Calculated properties

Calculations on Y5Te7 in C2/m with r²SCAN+rVV10 yield a formation energy per atom of -1.6 eV/atom.

With r²SCAN+rVV10, we obtain for monoclinic yttrium oxide Y<sub>4</sub>O in C2/c a sliding energy barrier of 26.67 meV Å⁻² and an interlayer slip barrier (harder-to-shear interface if there are two) of 26.67 meV Å⁻².

Calculations on cubic manganese silicide Mn<sub>3</sub>Si in Fm-3m with r²SCAN yield a net spin moment of 0.2 μB/atom.

With r²SCAN, we obtain for Mg3ZnO4 in R-3m a formation energy per atom of -2.6 eV/atom.